{"compound": "gaseous Hf(O)H", "system": "name: hydridooxohafnium", "method": "binary-encounter-Bethe (BEB) theory on G0W0 levels//ωB97X-D3(BJ)", "remark": "not checked against measurements", "Maxwellian electron-impact ionization rate coefficient at Te = 2 eV [m³/s]": 6.2e-16, "Maxwellian electron-impact ionization rate coefficient at Te = 3 eV [m³/s]": 3.5e-15, "Maxwellian electron-impact ionization rate coefficient at Te = 5 eV [m³/s]": 1.7e-14, "Maxwellian electron-impact ionization rate coefficient at Te = 10 eV [m³/s]": 6.8e-14}
{"compound": "gaseous As(NHMe)3", "system": "name: tris(methylamino)arsine", "method": "binary-encounter-Bethe (BEB) theory on Hartree-Fock orbitals with an ωB97M-V threshold", "remark": "not checked against measurements", "Maxwellian electron-impact ionization rate coefficient at Te = 2 eV [m³/s]": 6.6e-16, "Maxwellian electron-impact ionization rate coefficient at Te = 3 eV [m³/s]": 4.4e-15, "Maxwellian electron-impact ionization rate coefficient at Te = 5 eV [m³/s]": 2.6e-14, "Maxwellian electron-impact ionization rate coefficient at Te = 10 eV [m³/s]": 1.3e-13}
{"compound": "gaseous NHBr", "system": "name: bromohydridonitrogen", "method": "binary-encounter-Bethe (BEB) theory on G0W0 levels//ωB97X-D3(BJ)", "remark": "not checked against measurements", "Maxwellian electron-impact ionization rate coefficient at Te = 2 eV [m³/s]": 1.5e-16, "Maxwellian electron-impact ionization rate coefficient at Te = 3 eV [m³/s]": 1.3e-15, "Maxwellian electron-impact ionization rate coefficient at Te = 5 eV [m³/s]": 8.8e-15, "Maxwellian electron-impact ionization rate coefficient at Te = 10 eV [m³/s]": 4.5e-14}
{"compound": "gaseous SiF4(PMe3)", "system": "name: tetrafluoro(trimethylphosphine)silicon", "method": "binary-encounter-Bethe (BEB) theory on G0W0 levels//ωB97X-D3(BJ)", "remark": "not checked against measurements", "Maxwellian electron-impact ionization rate coefficient at Te = 2 eV [m³/s]": 1.6e-16, "Maxwellian electron-impact ionization rate coefficient at Te = 3 eV [m³/s]": 1.8e-15, "Maxwellian electron-impact ionization rate coefficient at Te = 5 eV [m³/s]": 1.5e-14, "Maxwellian electron-impact ionization rate coefficient at Te = 10 eV [m³/s]": 1e-13}
{"compound": "gaseous Rh(CNMe)", "system": "name: (methyl isocyanide)rhodium", "method": "binary-encounter-Bethe (BEB) theory on G0W0 levels//ωB97X-D3(BJ)", "remark": "not checked against measurements", "Maxwellian electron-impact ionization rate coefficient at Te = 2 eV [m³/s]": 2e-15, "Maxwellian electron-impact ionization rate coefficient at Te = 3 eV [m³/s]": 9.3e-15, "Maxwellian electron-impact ionization rate coefficient at Te = 5 eV [m³/s]": 3.8e-14, "Maxwellian electron-impact ionization rate coefficient at Te = 10 eV [m³/s]": 1.4e-13}
{"compound": "gaseous GaCl2(NC4H8)", "system": "name: dichloro(pyrrolidino)gallium", "method": "binary-encounter-Bethe (BEB) theory on G0W0 levels//ωB97X-D3(BJ)", "remark": "not checked against measurements", "Maxwellian electron-impact ionization rate coefficient at Te = 2 eV [m³/s]": 4.7e-16, "Maxwellian electron-impact ionization rate coefficient at Te = 3 eV [m³/s]": 4.1e-15, "Maxwellian electron-impact ionization rate coefficient at Te = 5 eV [m³/s]": 2.8e-14, "Maxwellian electron-impact ionization rate coefficient at Te = 10 eV [m³/s]": 1.5e-13}
{"compound": "gaseous MoF2Cl2", "system": "name: dichlorodifluoromolybdenum", "method": "binary-encounter-Bethe (BEB) theory on G0W0 levels//ωB97X-D3(BJ)", "remark": "not checked against measurements", "Maxwellian electron-impact ionization rate coefficient at Te = 2 eV [m³/s]": 2.1e-16, "Maxwellian electron-impact ionization rate coefficient at Te = 3 eV [m³/s]": 2e-15, "Maxwellian electron-impact ionization rate coefficient at Te = 5 eV [m³/s]": 1.5e-14, "Maxwellian electron-impact ionization rate coefficient at Te = 10 eV [m³/s]": 8.3e-14}
{"compound": "gaseous Nb(O)H2", "system": "name: dihydridooxoniobium", "method": "binary-encounter-Bethe (BEB) theory on G0W0 levels//ωB97X-D3(BJ)", "remark": "not checked against measurements", "Maxwellian electron-impact ionization rate coefficient at Te = 2 eV [m³/s]": 3.2e-16, "Maxwellian electron-impact ionization rate coefficient at Te = 3 eV [m³/s]": 2.3e-15, "Maxwellian electron-impact ionization rate coefficient at Te = 5 eV [m³/s]": 1.3e-14, "Maxwellian electron-impact ionization rate coefficient at Te = 10 eV [m³/s]": 6.2e-14}
{"compound": "gaseous Cr(C6H6)(CO)2", "system": "name: (benzene)dicarbonylchromium", "method": "binary-encounter-Bethe (BEB) theory on G0W0 levels//ωB97X-D3(BJ)", "remark": "not checked against measurements; a ground state's spin is unsure", "Maxwellian electron-impact ionization rate coefficient at Te = 2 eV [m³/s]": 1.6e-15, "Maxwellian electron-impact ionization rate coefficient at Te = 3 eV [m³/s]": 8.2e-15, "Maxwellian electron-impact ionization rate coefficient at Te = 5 eV [m³/s]": 3.9e-14, "Maxwellian electron-impact ionization rate coefficient at Te = 10 eV [m³/s]": 1.8e-13}
{"compound": "gaseous nBuNH2", "system": "name: butylamine", "method": "binary-encounter-Bethe (BEB) theory on G0W0 levels//ωB97X-D3(BJ)", "remark": "not checked against measurements", "Maxwellian electron-impact ionization rate coefficient at Te = 2 eV [m³/s]": 2.6e-16, "Maxwellian electron-impact ionization rate coefficient at Te = 3 eV [m³/s]": 2.4e-15, "Maxwellian electron-impact ionization rate coefficient at Te = 5 eV [m³/s]": 1.7e-14, "Maxwellian electron-impact ionization rate coefficient at Te = 10 eV [m³/s]": 9.5e-14}
{"compound": "gaseous NFBr", "system": "name: bromofluoronitrogen", "method": "binary-encounter-Bethe (BEB) theory on G0W0 levels//ωB97X-D3(BJ)", "remark": "not checked against measurements", "Maxwellian electron-impact ionization rate coefficient at Te = 2 eV [m³/s]": 1e-16, "Maxwellian electron-impact ionization rate coefficient at Te = 3 eV [m³/s]": 1e-15, "Maxwellian electron-impact ionization rate coefficient at Te = 5 eV [m³/s]": 7.4e-15, "Maxwellian electron-impact ionization rate coefficient at Te = 10 eV [m³/s]": 4.1e-14}
{"compound": "gaseous SiMe3(StBu)", "system": "name: (tert-butanethiolato)trimethylsilane", "method": "binary-encounter-Bethe (BEB) theory on G0W0 levels//ωB97X-D3(BJ)", "remark": "not checked against measurements", "Maxwellian electron-impact ionization rate coefficient at Te = 2 eV [m³/s]": 8.2e-16, "Maxwellian electron-impact ionization rate coefficient at Te = 3 eV [m³/s]": 6.4e-15, "Maxwellian electron-impact ionization rate coefficient at Te = 5 eV [m³/s]": 4.1e-14, "Maxwellian electron-impact ionization rate coefficient at Te = 10 eV [m³/s]": 2.1e-13}
{"compound": "gaseous GaMe(vinyl)", "system": "name: methyl(vinyl)gallium", "method": "binary-encounter-Bethe (BEB) theory on G0W0 levels//ωB97X-D3(BJ)", "remark": "not checked against measurements", "Maxwellian electron-impact ionization rate coefficient at Te = 2 eV [m³/s]": 6.7e-16, "Maxwellian electron-impact ionization rate coefficient at Te = 3 eV [m³/s]": 4e-15, "Maxwellian electron-impact ionization rate coefficient at Te = 5 eV [m³/s]": 2.1e-14, "Maxwellian electron-impact ionization rate coefficient at Te = 10 eV [m³/s]": 9.4e-14}
{"compound": "gaseous BCl2(NiPr2)", "system": "name: dichloro(diisopropylamino)borane", "method": "binary-encounter-Bethe (BEB) theory on G0W0 levels//ωB97X-D3(BJ)", "remark": "not checked against measurements", "Maxwellian electron-impact ionization rate coefficient at Te = 2 eV [m³/s]": 4.8e-16, "Maxwellian electron-impact ionization rate coefficient at Te = 3 eV [m³/s]": 4.6e-15, "Maxwellian electron-impact ionization rate coefficient at Te = 5 eV [m³/s]": 3.3e-14, "Maxwellian electron-impact ionization rate coefficient at Te = 10 eV [m³/s]": 1.9e-13}
{"compound": "gaseous Co(CO)(NO)(NMe3)", "system": "name: carbonyl(nitrosyl)(trimethylamine)cobalt", "method": "binary-encounter-Bethe (BEB) theory on G0W0 levels//ωB97X-D3(BJ)", "remark": "not checked against measurements; spin-contaminated", "Maxwellian electron-impact ionization rate coefficient at Te = 2 eV [m³/s]": 9.3e-16, "Maxwellian electron-impact ionization rate coefficient at Te = 3 eV [m³/s]": 5.3e-15, "Maxwellian electron-impact ionization rate coefficient at Te = 5 eV [m³/s]": 2.8e-14, "Maxwellian electron-impact ionization rate coefficient at Te = 10 eV [m³/s]": 1.4e-13}
{"compound": "gaseous Ni(CO)2(NH3)", "system": "name: amminedicarbonylnickel", "method": "binary-encounter-Bethe (BEB) theory on Hartree-Fock orbitals with an ωB97M-V threshold", "remark": "not checked against measurements; its ionization threshold is unsure", "Maxwellian electron-impact ionization rate coefficient at Te = 2 eV [m³/s]": 5e-16, "Maxwellian electron-impact ionization rate coefficient at Te = 3 eV [m³/s]": 2.7e-15, "Maxwellian electron-impact ionization rate coefficient at Te = 5 eV [m³/s]": 1.4e-14}
{"compound": "gaseous CF3CH2OCF2CHF2", "system": "name: 1,1,2,2-tetrafluoroethyl 2,2,2-trifluoroethyl ether", "method": "binary-encounter-Bethe (BEB) theory on G0W0 levels//ωB97X-D3(BJ)", "remark": "not checked against measurements", "Maxwellian electron-impact ionization rate coefficient at Te = 2 eV [m³/s]": 4.3e-17, "Maxwellian electron-impact ionization rate coefficient at Te = 3 eV [m³/s]": 7e-16, "Maxwellian electron-impact ionization rate coefficient at Te = 5 eV [m³/s]": 8e-15, "Maxwellian electron-impact ionization rate coefficient at Te = 10 eV [m³/s]": 6.6e-14}
{"compound": "gaseous MoEtCl4", "system": "name: tetrachloro(ethyl)molybdenum", "method": "binary-encounter-Bethe (BEB) theory on G0W0 levels//ωB97X-D3(BJ)", "remark": "not checked against measurements", "Maxwellian electron-impact ionization rate coefficient at Te = 2 eV [m³/s]": 5.6e-16, "Maxwellian electron-impact ionization rate coefficient at Te = 3 eV [m³/s]": 5e-15, "Maxwellian electron-impact ionization rate coefficient at Te = 5 eV [m³/s]": 3.4e-14, "Maxwellian electron-impact ionization rate coefficient at Te = 10 eV [m³/s]": 1.8e-13}
{"compound": "gaseous GaMe2(acac)", "system": "name: (acetylacetonato)dimethylgallium", "method": "binary-encounter-Bethe (BEB) theory on G0W0 levels//ωB97X-D3(BJ)", "remark": "not checked against measurements", "Maxwellian electron-impact ionization rate coefficient at Te = 2 eV [m³/s]": 5.9e-16, "Maxwellian electron-impact ionization rate coefficient at Te = 3 eV [m³/s]": 4.7e-15, "Maxwellian electron-impact ionization rate coefficient at Te = 5 eV [m³/s]": 3.1e-14, "Maxwellian electron-impact ionization rate coefficient at Te = 10 eV [m³/s]": 1.7e-13}
{"compound": "gaseous MoCl4(NCMe)", "system": "name: (acetonitrile)tetrachloromolybdenum", "method": "binary-encounter-Bethe (BEB) theory on G0W0 levels//ωB97X-D3(BJ)", "remark": "not checked against measurements", "Maxwellian electron-impact ionization rate coefficient at Te = 2 eV [m³/s]": 7.5e-16, "Maxwellian electron-impact ionization rate coefficient at Te = 3 eV [m³/s]": 6e-15, "Maxwellian electron-impact ionization rate coefficient at Te = 5 eV [m³/s]": 3.8e-14, "Maxwellian electron-impact ionization rate coefficient at Te = 10 eV [m³/s]": 1.9e-13}
{"compound": "gaseous V(SH)4", "system": "name: tetrakis(sulfanyl)vanadium", "method": "binary-encounter-Bethe (BEB) theory on G0W0 levels//ωB97X-D3(BJ)", "remark": "not checked against measurements", "Maxwellian electron-impact ionization rate coefficient at Te = 2 eV [m³/s]": 7.8e-16, "Maxwellian electron-impact ionization rate coefficient at Te = 3 eV [m³/s]": 6e-15, "Maxwellian electron-impact ionization rate coefficient at Te = 5 eV [m³/s]": 3.6e-14, "Maxwellian electron-impact ionization rate coefficient at Te = 10 eV [m³/s]": 1.7e-13}
{"compound": "gaseous Ta(OH)3", "system": "name: trihydroxotantalum", "method": "binary-encounter-Bethe (BEB) theory on G0W0 levels//ωB97X-D3(BJ)", "remark": "not checked against measurements", "Maxwellian electron-impact ionization rate coefficient at Te = 2 eV [m³/s]": 2.2e-15, "Maxwellian electron-impact ionization rate coefficient at Te = 3 eV [m³/s]": 8.5e-15, "Maxwellian electron-impact ionization rate coefficient at Te = 5 eV [m³/s]": 3.1e-14, "Maxwellian electron-impact ionization rate coefficient at Te = 10 eV [m³/s]": 1.1e-13}
{"compound": "gaseous Mo(NtBu)2Me2", "system": "name: bis(tert-butylimido)dimethylmolybdenum", "method": "binary-encounter-Bethe (BEB) theory on G0W0 levels//ωB97X-D3(BJ)", "remark": "not checked against measurements", "Maxwellian electron-impact ionization rate coefficient at Te = 2 eV [m³/s]": 1.2e-15, "Maxwellian electron-impact ionization rate coefficient at Te = 3 eV [m³/s]": 9e-15, "Maxwellian electron-impact ionization rate coefficient at Te = 5 eV [m³/s]": 5.7e-14, "Maxwellian electron-impact ionization rate coefficient at Te = 10 eV [m³/s]": 2.9e-13}
{"compound": "gaseous Bi(NMe2)3", "system": "name: tris(dimethylamido)bismuth", "method": "binary-encounter-Bethe (BEB) theory on Hartree-Fock orbitals with an ωB97M-V threshold", "remark": "not checked against measurements", "Maxwellian electron-impact ionization rate coefficient at Te = 2 eV [m³/s]": 1.1e-15, "Maxwellian electron-impact ionization rate coefficient at Te = 3 eV [m³/s]": 7.2e-15, "Maxwellian electron-impact ionization rate coefficient at Te = 5 eV [m³/s]": 4e-14}